r2SCAN on r2SCAN+rVV10 geometries predicts that a C atom (bonded to 2 C and N) of intact adsorbed aniline on amorphous HfO2 with 6.7 OH per nm² (coverage 0.84 per nm²) (remark: one small patch, and a learned potential made the glass) has a ground-state Bader charge of C of 0.38 e, a Bader charge on core-ionised C, counting the hole's positive charge of -0.86 e and a change in adsorbate Bader electron population from the ground state to the core-hole state (overestimates electron transfer) of 0.14.
r2SCAN+rVV10 gives a parallel bilayer of PtS2 on H-MoTe2 in AbA CaB stacking (registry given bottom first, anions in caps, strained to a shared lattice constant a) (remark: not checked against measurements) a relative stacking energy (AbA BcA set to zero) of 16.93 meV per unit cell, a spacing of the atomic planes bounding the van der Waals gap of 3.272 Å, an electrostatic potential offset between vacuum plateaus (top minus bottom) of -207.2 mV, a rigid-layer shear mode frequency of 15.0 cm^-1, a rigid-layer breathing mode frequency of 26.2 cm^-1 and a 2D electron density lost by the bottom layer to the top layer of 6.43 ×10¹² cm⁻².